Be2WMoN4 (Pmn21) | HSE06 | calculated min. direct gap: 1.93 eV